First-principles data

We ran PBEsol on ordered Si$_{0.5}$Ge$_{0.5}$ (Cm) (remark: doubtful) and found that its mean electron mass is 0.25 m_e.

We ran optB88-vdW on Ge1 Nb1 O8 Sc1 Si1 (I$\bar{4}$m2) and found that its mean electron mass is 2.27 m_e.